DFT results

r2SCAN molecular dynamics gives the recoil ejection of W from the surface of bare WC(0001), ending in W (individual trajectory of tungsten recoiling perpendicularly outward from the very top of the slab, initial kinetic energy 13.21 eV, 3 W–C bonds to the surface, 0 K, 0.88 nm² cell) a restoring force on W at 15.29 fs of 7.67 eV/Å, a restoring force on W at 30.88 fs of 5.13 eV/Å, a restoring force on W at 49.08 fs of 2.67 eV/Å, a restoring force on W at 72.47 fs of 3.06 eV/Å, a restoring force on W at 98.46 fs of 2.81 eV/Å and a restoring force on W at 129.66 fs of 1.94 eV/Å.